Calculations on BaSrNiF₆ [P3̄1c, trigonal] with r2SCAN+U yield an energy separation to the next valence band of the same spin of 0.00 eV and a separation of the valence-band edges of the two spin channels of 0.12 eV.
Calculations on Ba₂CoO₄ [Pnma, orthorhombic] with r2SCAN+U yield an energy separation to the next valence band of the same spin of 0.00 eV.
With r2SCAN, we obtain for LaAg₂PuO₂Te₂ [P4mm, tetragonal] an energy separation to the next valence band of the same spin of 0.01 eV.
With r2SCAN+U, we obtain for MnInCr₂O₆ [P1, triclinic] an energy separation to the next valence band of the same spin of 0.44 eV.
With r2SCAN, we obtain for Tc₂O₂F₃ [C2/c, monoclinic] an energy separation to the next valence band of the same spin of 0.00 eV.
With r2SCAN+rVV10, we obtain for RbCrP₂Se₆S [C2, monoclinic] an energy separation to the next valence band of the same spin of 0.08 eV.
Calculations on RhRuF₆ [R3̄, rhombohedral] with r2SCAN yield an energy separation to the next valence band of the same spin of 0.00 eV.
With r2SCAN, we obtain for TlGeRuO₆ [P312, trigonal] an energy separation to the next valence band of the same spin of 0.21 eV.
With r2SCAN+rVV10, we obtain for Bi₂MgMnSe₄Br₂ [C2/m, monoclinic] an energy separation to the next valence band of the same spin of 0.16 eV.
Calculations on Mg₁₄CoAlO₁₆ [P4/mmm, tetragonal] with r2SCAN+U yield an energy separation to the next valence band of the same spin of 0.00 eV.
With r2SCAN, we obtain for CsCuZnF6 [P312] an energy separation to the next valence band of the same spin of 0.00 eV.
Calculations on C16H28MnN10O10 [P-1] with r2SCAN+rVV10 yield an energy separation to the next valence band of the same spin of 0.27 eV and a separation of the valence-band edges of the two spin channels of 1.59 eV.
With r2SCAN+rVV10, we obtain for Li₂CaNpTe₄ [P2/m, monoclinic] an energy separation to the next valence band of the same spin of 0.01 eV.
With r2SCAN+U, we obtain for PbFeO(BO₃) [Pnma, orthorhombic] an energy separation to the next valence band of the same spin of 0.00 eV.
With r2SCAN, we obtain for Y₃MnInS₇ [P6₃, hexagonal] an energy separation to the next valence band of the same spin of 0.00 eV.
Calculations on Cs₂HgWCl₆ [R3̄m, rhombohedral] with r2SCAN+U+rVV10 yield an energy separation to the next valence band of the same spin of 0.16 eV.